{"formula": "Zr5ZnSn3", "sg": "P63/mcm", "xc": "rVV10", "density of electronic states g(E) within roughly 0.4 eV on either side of the Fermi level [states/eV per atom]": 0.732}
{"formula": "monoclinic GaCd2AgS2Se2", "sg": "Cm", "xc": "DSH", "theoretical maximum bandgap in the neighbourhood of the Fermi energy [eV]": 1.324, "theoretical energy separation between the highest filled and lowest empty states [eV]": 1.324}